DFT results

When the reaction B-N + NH3 → B-NH2 + H-N of one molecule with one B-N bond in a-SiBCN (8 at.% H, Si$_{28}$B$_{24}$N$_{54}$C$_8$H$_{10}$ supercell) (at one 1.51 Å bond picked for a low product, with the attacked B bonded to 3 N, and the leaving N to 1 B and 2 Si at angles of 96° and 105° to the bond, before the molecule comes) is calculated with r²SCAN+rVV10 (remark: the glass is a bond-switching model), the Bader charge on the attacked B atom is 2.26 e and the q$_{Bader}$(leaving N) is -2.31 e.